Computed values

compound  symmetry  system  functional  remark  result
hexagonal zinc metatitanate  -  -  rigid-ion Morse (force field)  -  bulk elastic modulus 166 GPa
KAcCl$_4$  P4/mmm, No. 123  -  DFT (PBEsol)  -  G$_{VRH}$ 13.39 GPa; VRH-averaged elastic modulus E 34.65 GPa; C11 58.20 GPa; C12 28.38 GPa
Ga3TeSeS  Cm  sheet, 2 layers  DFT-LDA  doubtful  IP 5.01 eV
In$_5$NP$_4$  R3m, No. 160  (11$\bar{2}$0)-oriented surface, 8.1 Å slab  DFT (PBEsol)  -  electron affinity χ 4.41 eV
ScNbSi  P4/nmm, No. 129  (100)-oriented surface, 9.6 Å slab  optB86b-vdW  -  vacuum work function 3.91 eV
Bi$_3$Sb$_2$Te$_2$  C2/m, No. 12  -  DFT (PBEsol)  -  volume 33.9 Å^3/atom
LiSrCuF$_6$  P312, No. 149  neutral fluorine vacancy defect (VF), 27-atom host supercell, chemical potentials taken from the elemental phases  DFT (PBEsol)  -  defect formation energy 1.96 eV
YNi$_2$Ge  P6$_3$/mmc, No. 194  (10$\bar{1}$0)-oriented surface, 10.5 Å slab  r2SCAN+rVV10  -  vacuum work function 3.46 eV
ilmenite-type CoMnO$_3$  -  neutral manganese interstitial (Mn$_{i}$), 40-atom simulation cell  r2SCAN meta-GGA  -  calculated energy gap between occupied and unoccupied states 0.000 eV
MgSc$_3$In$_2$  -  (10$\bar{1}$0)-oriented film, t$_{film}$ ≈ 9 Å, surface ∥ parent {211}_cubic  DFT (PBEsol)  -  DOS within ~0.2 eV of E$_F$ 1.097 states/eV per atom
MgLa$_2$Rh$_4$Si$_3$  P$\bar{4}$m2, No. 115  neutral lanthanum interstitial (La$_{i}$), 30-atom host supercell, chemical potentials taken from the elemental phases  DFT-LDA  doubtful: it includes the strain energy of another functional's geometry  defect formation energy 2.24 eV
MgZnSn  Cmc2$_1$, No. 36  cobalt dopant on a zinc site (CoZn), 1 out of 8  DFT (PBEsol)  doubtful: it relaxed to a cell whose proportions differ from the given one's by over 8%  DOS within ~0.4 eV of E$_F$ 0.323 states/eV per atom